Computed values

With finite-field PBEsol, we obtain for those unreacted N-H bonds that were held in place (17 per cell) around the step N-H* + N-HfCl3* → (N)2HfCl2* + HCl (earlier: HfCl4 binds at N-H and loses Cl as HCl) on β-Si3N4(0001) surface terminated with 6.0 NH2 and 6.0 NH per nm² (1.5 nm² cell) (remark: not checked against measurements; another conformer than in r2SCAN+rVV10; the product may have lower forms; each bond is taken as a local mode) a sum of the infrared intensities of their stretching vibrations after the step, for light polarized along the surface normal of 133 km/mol. With finite-field PBEsol, we obtain for those unreacted O-H bonds that were held in place (4 per cell) around the step O-H* + MoO2Cl2 → O-MoO2Cl* + HCl on hydroxylated bixbyite In2O3(111), with 3.4 bridging OH per nm² (1.8 nm² cell) (remark: not checked against measurements; noisy force constants; each bond is taken as a local mode) a summed IR stretch intensity (before the step, E ⊥ surface) of 63 km/mol. Calculations on those unreacted O-H bonds that were held in place (2 per cell) around the step Y-O-H* + HfCl4 → Y-O-HfCl3* + HCl (earlier: YCp3 binds at O-H and loses Cp as CpH, then H2O replaces the grafted group's Cp with OH, releasing CpH (twice)) on α-cristobalite SiO2(101) surface with 4.9 single silanol groups per nm² (1.6 nm² cell) with finite-field PBEsol (remark: not checked against measurements; another conformer than in r2SCAN+rVV10; one OH had gained or lost an atom beforehand, which the equation doesn't show; each bond is taken as a local mode) yield a summed IR stretch intensity (before the step, E ⊥ surface) of 8 km/mol.